crystal	space group	functional	result
orthorhombic BaCr₂O₆	Cmcm	r²SCAN+U	heat of formation -2.28 eV atom⁻¹
(121)-oriented tetragonal La₄Cu surface	I4/m	GGA-PBEsol	surface energy σ 0.86 J/m^2